Calculated properties

TiS2I2 [C2/m], sheet, 1 layer; r2SCAN+SOC; electron affinity: 5.02 eV